Relaxed structures from a DFT study of P on As's site in Al8SbAs7 (F-43m)

They can include metastable forms and reference structures, such as a clean host or a free molecule. Learned potentials proposed many of the starting structures, and made any amorphous part.

A periodic cell (Al32As27PSb4), relaxed in r2SCAN:
64
Lattice="0 11.485 0 -11.485 0 0 0 0 11.485" pbc="T T T"
As -2.868 2.874 0.002
As -8.609 8.615 0.002
Al -4.31 1.44 1.434
Al -1.435 4.314 1.434
Al -10.045 7.173 1.433
Al -7.17 10.049 1.433
Al -9.986 1.497 1.491
Al -7.234 4.25 1.492
Al -4.243 7.241 1.495
Al -1.492 9.991 1.491
As -2.868 0.009 2.867
As -5.732 2.887 2.879
As -0.002 2.874 2.867
As -2.881 5.737 2.88
As -8.596 5.752 2.878
As -11.475 8.614 2.867
As -5.748 8.603 2.88
As -8.609 11.481 2.867
Al -7.235 1.5 4.242
Al -9.983 4.249 4.241
Al -1.495 7.24 4.242
Al -4.242 9.988 4.242
Al -1.436 1.439 4.308
Al -4.347 4.349 4.346
Al -7.134 7.137 4.345
Al -10.045 10.048 4.308
As -11.482 0.002 5.737
Sb -5.738 0.002 5.734
As -8.598 2.886 5.744
As -2.881 2.886 5.731
Sb -11.48 5.744 5.736
P -5.739 5.744 5.739
As -8.597 8.603 5.73
As -2.88 8.603 5.747
Al -7.135 4.35 7.132
Al -4.346 7.137 7.134
Al -10.045 1.438 7.169
Al -4.246 1.5 7.233
Al -1.495 4.249 7.232
Al -9.983 7.238 7.233
Al -7.233 9.988 7.232
Al -1.434 10.049 7.169
As -8.607 0.008 8.606
As -11.475 2.875 8.607
As -5.747 2.887 8.597
As -8.597 5.738 8.597
As -2.88 5.752 8.596
As -5.732 8.603 8.596
As -0.001 8.614 8.607
As -2.87 11.482 8.607
Al -7.17 1.438 10.044
Al -1.493 1.497 9.984
Al -4.243 4.248 9.983
Al -10.045 4.313 10.043
Al -7.234 7.239 9.983
Al -1.434 7.175 10.043
Al -9.984 9.99 9.983
Al -4.309 10.049 10.043
Sb -11.479 0.002 11.478
As -5.738 0.002 11.48
As -8.609 2.875 11.473
As -11.482 5.745 11.48
Sb -5.736 5.746 11.479
As -2.868 8.615 11.474

A periodic cell (Al32As27PSb4, charge +2), relaxed in r2SCAN with forces of up to 0.16 eV/Å left:
64
Lattice="0 11.485 0 -11.485 0 0 0 0 11.485" pbc="T T T"
Sb -11.471 0.008 0.005
As -8.557 2.877 0.039
Sb -5.737 5.742 0.023
Al -4.017 1.17 1.158
Al -1.368 4.319 1.41
Al -10.128 7.239 1.373
Al -9.966 1.492 1.492
Al -7.321 4.388 1.543
Al -4.229 7.245 1.477
Al -7.179 10.029 1.454
Al -1.484 10.007 1.482
As -0.004 2.851 2.848
As -8.79 5.812 2.835
As -2.762 5.8 2.82
As -8.562 0.035 2.878
As -5.754 8.568 2.862
As -11.462 8.682 2.865
As -2.871 11.476 2.919
As -6.014 3.413 3.427
Al -7.22 7.09 4.22
Al -1.418 7.272 4.234
Al -4.318 9.977 4.237
Al -1.366 1.411 4.317
Al -10.05 4.243 4.252
Al -9.985 10.052 4.313
Al -7.326 1.529 4.392
Al -3.958 4.373 4.373
P -6.013 5.242 5.255
Sb -5.735 0.018 5.746
As -8.551 8.571 5.724
As -2.865 8.629 5.692
As -11.466 11.433 5.74
As -8.783 2.831 5.811
As -2.755 2.825 5.8
Sb -11.482 5.763 5.759
Al -7.222 4.211 7.101
Al -10.123 1.375 7.237
Al -4.226 1.48 7.24
Al -9.955 7.232 7.231
Al -7.238 10.001 7.216
Al -1.415 10.042 7.178
Al -1.414 4.243 7.274
Al -4.097 7.351 7.341
As -5.749 2.858 8.572
As -8.555 5.723 8.569
As -2.873 5.7 8.623
As -11.474 8.601 8.598
As -5.761 8.604 8.609
As -8.611 11.477 8.623
As -2.849 11.476 8.612
As -11.452 2.87 8.673
Al -7.177 1.448 10.035
Al -1.475 1.487 9.995
Al -4.316 4.239 9.978
Al -7.239 7.206 10.004
Al -1.419 7.183 10.037
Al -9.996 9.989 9.988
Al -4.27 10.038 10.036
Al -9.982 4.309 10.055
As -11.471 5.742 11.427
As -2.857 2.921 11.463
As -8.61 8.623 11.473
As -2.851 8.617 11.472
As -5.767 11.457 11.462

A periodic cell (Al32As27PSb4), relaxed in r2SCAN:
64
Lattice="0 11.485 0 -11.485 0 0 0 0 11.485" pbc="T T T"
Sb -11.484 0.002 0.011
As -5.744 0.012 0.018
As -8.6 2.872 0.014
As -2.885 2.87 0.026
Sb -5.745 5.732 0.018
As 0 5.738 0.008
As -8.614 8.615 0.015
As -2.873 8.613 0.001
Al -1.436 4.309 1.442
Al -10.047 7.165 1.44
Al -7.175 10.055 1.441
Al -9.987 1.496 1.508
Al -4.352 1.467 1.476
Al -7.196 4.206 1.537
Al -4.248 7.235 1.504
Al -1.504 9.996 1.504
As -8.596 0.009 2.882
As -2.887 0.017 2.877
P -5.737 2.87 2.875
As -0.008 2.871 2.88
As -8.598 5.731 2.873
As -2.885 5.723 2.883
As -11.479 8.614 2.875
As -5.749 8.613 2.88
Al -7.195 1.532 4.218
Al -1.438 1.429 4.318
Al -9.986 4.245 4.254
Al -4.353 4.269 4.28
Al -7.178 7.169 4.317
Al -1.5 7.231 4.252
Al -4.249 9.989 4.257
Al -10.048 10.057 4.317
Sb -5.745 0.011 5.741
As -0.001 0 5.748
As -8.598 2.869 5.743
As -2.887 2.869 5.731
As -5.743 5.73 5.735
Sb 0.001 5.739 5.749
As -8.616 8.61 5.743
As -2.871 8.612 5.754
Al -10.048 1.43 7.175
Al -4.249 1.493 7.248
Al -1.504 4.241 7.237
Al -7.174 4.31 7.18
Al -9.993 7.237 7.249
Al -4.313 7.166 7.175
Al -7.241 9.992 7.239
Al -1.432 10.051 7.183
As -8.615 0.004 8.621
As -11.481 2.868 8.619
As -5.749 2.871 8.624
As -8.612 5.736 8.621
As -2.873 5.746 8.617
As -5.738 8.613 8.619
As -0.008 8.613 8.624
As -2.87 11.479 8.623
Al -1.502 1.496 10.006
Al -4.247 4.247 9.999
Al -7.238 7.234 10.002
Al -9.992 9.988 9.999
Al -7.178 1.429 10.062
Al -10.049 4.306 10.065
Al -1.435 7.169 10.062
Al -4.313 10.057 10.066

A periodic cell (Al32As27PSb4, charge +2), relaxed in r2SCAN with forces of up to 0.11 eV/Å left:
64
Lattice="0 11.485 0 -11.485 0 0 0 0 11.485" pbc="T T T"
As -8.607 8.622 0.043
As -2.934 2.854 0.087
Sb -5.75 5.649 0.106
Sb -11.45 11.479 0.06
Al -7.054 10.056 1.325
Al -4.415 1.313 1.394
Al -9.965 1.639 1.392
Al -1.419 4.299 1.425
Al -10.033 7.145 1.43
Al -7.366 4.118 1.462
Al -4.258 7.25 1.487
Al -1.521 10.003 1.493
As -8.168 0.44 2.567
P -6.375 2.229 2.576
As -2.805 5.802 2.849
As -11.45 8.637 2.847
As -2.907 0.009 2.873
As -11.466 2.895 2.865
As -8.612 5.703 2.875
As -5.733 8.637 2.862
Al -1.421 1.434 4.242
Al -7.16 7.167 4.243
Al -10.013 4.272 4.276
Al -1.449 7.285 4.29
Al -4.241 9.986 4.26
Al -10.176 9.919 4.489
Al -7.233 1.545 4.62
Al -3.979 4.626 4.602
As -0.005 0.047 5.735
As -2.859 2.822 5.734
As -5.772 5.757 5.747
As -8.564 8.597 5.724
Sb -0.01 5.75 5.777
As -2.871 8.623 5.767
Sb -5.698 11.418 5.848
As -8.695 2.947 5.879
Al -10.095 1.428 7.248
Al -7.173 4.339 7.243
Al -4.303 7.173 7.2
Al -9.993 7.261 7.243
Al -1.416 10.056 7.18
Al -4.234 1.492 7.295
Al -1.511 4.246 7.259
Al -7.242 9.945 7.303
As -2.812 0.003 8.625
As -5.735 2.886 8.618
As -0.062 2.86 8.645
As -2.889 5.733 8.634
As -8.606 5.801 8.62
As -5.745 8.545 8.65
As 0.001 8.629 8.62
As -8.639 11.462 8.616
Al -7.185 1.42 9.993
Al -4.252 4.239 10.028
Al -10.115 4.38 9.964
Al -1.431 7.173 10.045
Al -9.993 9.98 10.02
Al -4.251 10 9.975
Al -1.511 1.489 10.085
Al -7.222 7.192 10.086
As -8.674 2.927 11.286
As -5.697 11.43 11.314
As -0.012 5.755 11.479
As -2.86 8.601 11.472

A periodic cell (Al64As55PSb8), relaxed in r2SCAN:
128
Lattice="-11.485 0 11.485 0 11.485 11.485 -11.485 11.485 0" pbc="T T T"
As -2.87 2.872 0.005
Sb -5.742 5.741 0
As -8.611 8.614 0.006
As -2.87 0.006 2.871
As -5.736 2.871 2.872
As -0.008 2.872 2.871
As -2.87 5.737 2.871
As -8.614 5.751 2.871
As -11.479 8.613 2.874
As -5.748 8.611 2.872
Al -4.31 4.312 4.311
Al -7.175 7.175 4.313
Al -10.045 10.061 4.306
Al -12.915 12.915 4.312
Sb -5.741 -0.001 5.742
As -8.614 2.871 5.75
As -2.87 2.871 5.736
As -5.742 5.743 5.743
As -14.356 8.61 5.75
As -8.616 8.617 5.738
As -2.871 8.614 5.747
As -11.48 11.484 5.743
Al -7.176 4.313 7.175
Al -9.991 7.238 7.237
Al -4.31 7.174 7.174
Al -7.235 9.995 7.232
Al -12.916 10.054 7.173
Al -10.046 12.92 7.167
Al -15.73 12.98 7.239
Al -12.979 15.732 7.238
As -8.612 0.008 8.615
As -11.479 2.873 8.613
As -5.747 2.873 8.611
As -14.355 5.75 8.61
As -8.616 5.737 8.617
As -2.872 5.747 8.614
As -17.22 8.614 8.614
As -11.492 8.614 8.614
As -5.737 8.614 8.614
As -0.006 8.613 8.614
As -14.356 11.477 8.617
As -8.615 11.49 8.61
As -2.871 11.48 8.613
As -11.479 14.355 8.614
As -5.749 14.355 8.617
As -8.611 17.22 8.612
Al -7.236 7.233 9.994
Al -9.99 9.99 9.989
Al -12.989 12.984 9.995
Al -15.732 15.733 9.991
Al -10.046 4.306 10.061
Al -12.916 7.173 10.054
Al -15.8 10.061 10.061
Al -4.31 10.054 10.053
Al -18.657 12.919 10.055
Al -7.175 12.914 10.053
Al -10.054 15.797 10.052
Al -12.917 18.658 10.054
As -11.479 5.743 11.484
As -14.356 8.618 11.478
As -8.616 8.61 11.49
As -2.871 8.614 11.48
Sb -22.966 11.488 11.487
As -17.23 11.499 11.498
Sb -11.489 11.487 11.486
As -5.742 11.484 11.485
As -20.082 14.357 11.494
As -14.369 14.357 11.503
As -8.614 14.357 11.477
Sb -17.23 17.218 11.497
As -11.486 17.227 11.486
Al -12.914 4.313 12.914
Al -10.046 7.167 12.92
Al -18.657 10.055 12.918
Al -7.175 10.052 12.915
Al -4.31 12.916 12.916
Al -12.92 15.796 12.917
Al -10.054 18.661 12.916
Al -15.73 7.239 12.979
Al -12.99 9.997 12.984
Al -21.47 12.983 12.984
Al -15.833 12.952 12.951
Al -9.988 12.981 12.98
Al -18.68 15.694 13.016
Al -7.24 15.731 12.982
Al -15.731 18.722 12.98
Al -12.979 21.474 12.982
As -11.48 8.615 14.353
As -5.747 8.615 14.355
As -20.081 11.494 14.357
As -14.371 11.505 14.357
As -8.615 11.477 14.357
P -17.221 14.355 14.356
As -11.49 14.357 14.355
As -20.081 17.218 14.353
As -14.371 17.209 14.357
Al -12.978 7.238 15.731
Al -15.733 9.99 15.732
Al -18.68 13.018 15.697
Al -7.239 12.98 15.732
Al -21.468 15.729 15.728
Al -9.988 15.731 15.731
Al -12.988 18.716 15.729
Al -15.729 21.472 15.732
Al -10.055 10.052 15.796
Al -12.918 12.917 15.795
Al -15.833 15.758 15.76
Al -18.659 18.657 15.794
As -8.612 8.613 17.221
Sb -17.228 11.498 17.216
As -11.486 11.486 17.226
As -20.082 14.355 17.22
As -14.37 14.354 17.208
Sb -22.964 17.225 17.224
As -17.228 17.216 17.212
Sb -11.488 17.225 17.227
Al -12.916 10.053 18.658
Al -10.054 12.916 18.66
Al -15.733 12.981 18.722
Al -12.99 15.727 18.716
Al -18.656 15.795 18.656
Al -21.473 18.723 18.723
Al -15.8 18.652 18.652
Al -18.724 21.474 18.724
Al -12.979 12.981 21.474
Al -15.73 15.732 21.472
Al -18.722 18.723 21.473
Al -21.473 21.474 21.473

A periodic cell (Al32As27PSb4), relaxed in HSE06:
64
Lattice="0 11.485 0 -11.485 0 0 0 0 11.485" pbc="T T T"
As -5.741 0.011 0.018
Sb 0 0.001 0.009
As -8.601 2.872 0.013
As -2.883 2.869 0.025
Sb -5.746 5.734 0.016
As -0.002 5.741 0.007
As -8.613 8.613 0.015
As -2.872 8.613 0.002
Al -1.434 4.308 1.44
Al -10.05 7.165 1.439
Al -7.175 10.056 1.439
Al -9.988 1.495 1.505
Al -4.349 1.466 1.476
Al -7.199 4.211 1.537
Al -4.249 7.236 1.505
Al -1.502 9.993 1.504
As -8.601 0.005 2.881
As -2.884 0.017 2.877
P -5.737 2.871 2.878
As -0.007 2.87 2.88
As -8.602 5.736 2.876
As -2.882 5.723 2.878
As -11.479 8.611 2.878
As -5.752 8.614 2.879
Al -7.198 1.528 4.22
Al -1.437 1.429 4.319
Al -9.988 4.245 4.255
Al -4.349 4.273 4.282
Al -7.176 7.168 4.319
Al -1.502 7.23 4.255
Al -4.248 9.988 4.256
Al -10.051 10.056 4.317
Sb -5.745 0.007 5.742
As 0 0 5.748
As -8.601 2.867 5.744
As -2.885 2.87 5.73
As -5.742 5.729 5.738
Sb 0.001 5.741 5.748
As -8.615 8.612 5.74
As -2.871 8.613 5.756
Al -10.051 1.43 7.176
Al -4.248 1.493 7.246
Al -1.503 4.244 7.237
Al -7.176 4.309 7.179
Al -9.99 7.236 7.246
Al -4.312 7.165 7.175
Al -7.24 9.99 7.242
Al -1.432 10.053 7.183
As -8.615 0.007 8.62
As -11.479 2.872 8.62
As -5.751 2.87 8.621
As -8.614 5.733 8.621
As -2.872 5.747 8.62
As -5.734 8.612 8.62
As -0.007 8.613 8.62
As -2.872 11.478 8.623
Al -1.501 1.495 10.003
Al -4.249 4.246 9.999
Al -7.24 7.233 10.001
Al -9.991 9.988 9.998
Al -7.176 1.429 10.064
Al -10.05 4.308 10.068
Al -1.433 7.173 10.061
Al -4.313 10.056 10.068

A periodic cell (Al32As27PSb4, charge +2), relaxed in HSE06:
64
Lattice="0 11.485 0 -11.485 0 0 0 0 11.485" pbc="T T T"
As -0.01 5.754 0
As -8.608 8.626 0.044
As -2.931 2.855 0.082
Sb -5.751 5.655 0.102
Sb -11.448 11.475 0.06
Al -7.049 10.062 1.317
Al -4.413 1.316 1.383
Al -9.961 1.636 1.379
Al -7.363 4.12 1.446
Al -1.417 4.293 1.427
Al -10.026 7.142 1.433
Al -4.266 7.248 1.488
Al -1.525 10.013 1.495
As -8.1 0.503 2.525
P -6.381 2.221 2.547
As -2.812 5.794 2.846
As -11.464 8.626 2.841
As -2.914 0.015 2.873
As -11.46 2.889 2.862
As -8.607 5.698 2.872
As -5.736 8.642 2.86
Al -1.423 1.436 4.236
Al -7.158 7.164 4.235
Al -10.018 4.275 4.275
Al -1.459 7.273 4.287
Al -4.242 9.986 4.261
Al -7.234 1.541 4.607
Al -3.965 4.639 4.626
Al -10.263 9.829 4.571
As -0.017 0.05 5.747
As -2.851 2.82 5.741
As -8.555 8.586 5.736
As -5.775 5.761 5.752
Sb -0.011 5.753 5.779
As -2.87 8.623 5.767
Sb -5.693 11.424 5.841
As -8.693 2.949 5.871
Al -10.086 1.432 7.248
Al -7.173 4.334 7.245
Al -4.306 7.176 7.202
Al -1.425 10.057 7.191
Al -4.238 1.49 7.295
Al -1.507 4.249 7.262
Al -9.991 7.25 7.251
Al -7.235 9.96 7.301
As -2.814 0.007 8.629
As -5.733 2.887 8.623
As -0.061 2.859 8.642
As -2.886 5.74 8.635
As -8.601 5.798 8.625
As -5.746 8.55 8.645
As -0.001 8.624 8.62
As -8.637 11.466 8.619
Al -7.184 1.423 9.998
Al -4.252 4.246 10.031
Al -10.12 4.383 9.96
Al -9.996 9.981 10.018
Al -4.248 9.995 9.972
Al -1.504 1.485 10.088
Al -7.219 7.196 10.087
Al -1.43 7.174 10.053
As -8.679 2.936 11.276
As -5.688 11.427 11.306
As -2.861 8.602 11.478

A periodic cell (Al32As27PSb4), relaxed in DD-RSH-CAM:
64
Lattice="0 11.485 0 -11.485 0 0 0 0 11.485" pbc="T T T"
As -5.741 0.012 0.019
Sb 0 0.001 0.009
As -8.6 2.872 0.013
As -2.884 2.869 0.025
Sb -5.746 5.734 0.017
As -0.002 5.741 0.007
As -8.613 8.613 0.015
As -2.872 8.613 0.002
Al -1.435 4.308 1.44
Al -10.05 7.165 1.439
Al -7.175 10.056 1.439
Al -9.988 1.495 1.505
Al -4.351 1.467 1.477
Al -7.197 4.209 1.539
Al -4.249 7.236 1.505
Al -1.503 9.993 1.505
As -8.6 0.006 2.881
As -2.885 0.018 2.877
P -5.737 2.871 2.878
As -0.007 2.87 2.88
As -8.601 5.735 2.875
As -2.883 5.723 2.878
As -11.479 8.611 2.878
As -5.752 8.614 2.879
Al -7.196 1.53 4.219
Al -1.437 1.429 4.319
Al -9.988 4.245 4.255
Al -4.35 4.272 4.28
Al -7.176 7.167 4.319
Al -1.503 7.229 4.255
Al -4.248 9.988 4.256
Al -10.051 10.056 4.317
Sb -5.745 0.008 5.741
As 0 0 5.748
As -8.6 2.867 5.743
As -2.886 2.87 5.729
As -5.742 5.728 5.737
Sb 0.001 5.741 5.748
As -8.614 8.612 5.74
As -2.871 8.613 5.756
Al -10.051 1.431 7.176
Al -4.248 1.493 7.246
Al -1.503 4.244 7.237
Al -7.176 4.309 7.179
Al -9.99 7.236 7.246
Al -4.312 7.165 7.175
Al -7.24 9.99 7.242
Al -1.432 10.053 7.183
As -8.614 0.007 8.62
As -11.479 2.872 8.62
As -5.751 2.87 8.621
As -8.614 5.733 8.621
As -2.872 5.747 8.62
As -5.734 8.612 8.62
As -0.007 8.613 8.62
As -2.872 11.478 8.623
Al -1.501 1.496 10.004
Al -4.249 4.246 9.999
Al -7.24 7.233 10.001
Al -9.991 9.988 9.998
Al -7.176 1.429 10.065
Al -10.05 4.308 10.069
Al -1.434 7.172 10.061
Al -4.313 10.056 10.068

A periodic cell (Al32As27PSb4, charge +2), relaxed in DD-RSH-CAM with forces of up to 0.14 eV/Å left:
64
Lattice="0 11.485 0 -11.485 0 0 0 0 11.485" pbc="T T T"
As -0.011 5.755 0
As -8.61 8.624 0.043
As -2.937 2.855 0.086
Sb -5.754 5.647 0.11
Sb -11.447 11.475 0.062
Al -7.054 10.058 1.32
Al -4.417 1.314 1.391
Al -9.96 1.637 1.387
Al -1.42 4.294 1.425
Al -10.029 7.144 1.434
Al -7.368 4.111 1.46
Al -4.264 7.251 1.487
Al -1.526 10.009 1.497
As -8.134 0.468 2.547
P -6.383 2.216 2.563
As -2.806 5.801 2.842
As -11.453 8.638 2.84
As -2.912 0.014 2.874
As -11.462 2.891 2.86
As -8.608 5.701 2.872
As -5.736 8.642 2.859
Al -1.42 1.436 4.236
Al -7.16 7.167 4.236
Al -10.016 4.273 4.271
Al -1.451 7.282 4.284
Al -4.237 9.979 4.257
Al -10.206 9.887 4.52
Al -7.236 1.544 4.619
Al -3.969 4.636 4.617
As -0.009 0.051 5.74
As -2.856 2.814 5.736
As -5.779 5.759 5.75
As -8.555 8.595 5.727
Sb -0.011 5.751 5.78
As -2.867 8.62 5.768
Sb -5.691 11.416 5.843
As -8.699 2.952 5.877
Al -10.092 1.431 7.25
Al -7.175 4.336 7.247
Al -4.305 7.173 7.199
Al -9.99 7.26 7.245
Al -1.419 10.056 7.184
Al -4.236 1.491 7.299
Al -1.515 4.245 7.26
Al -7.239 9.951 7.305
As -2.809 0.006 8.627
As -5.736 2.886 8.624
As -0.064 2.86 8.643
As -2.887 5.739 8.634
As -8.603 5.803 8.623
As -5.745 8.545 8.647
As -0.001 8.626 8.62
As -8.636 11.466 8.618
Al -7.184 1.42 10
Al -4.252 4.243 10.028
Al -10.12 4.383 9.959
Al -1.43 7.174 10.05
Al -9.994 9.98 10.017
Al -4.247 9.996 9.97
Al -1.509 1.488 10.09
Al -7.22 7.194 10.09
As -8.678 2.933 11.278
As -5.69 11.427 11.31
As -2.86 8.601 11.475
